Calculated properties

(100) monoclinic GeSiN$_{2}$O surface (space group P2$_{1}$, monoclinic), 19.3 Å thick layer
functional: revPBE
remark: doubtful: it includes the strain energy of another functional's geometry
surface energy: 1.56 J/m2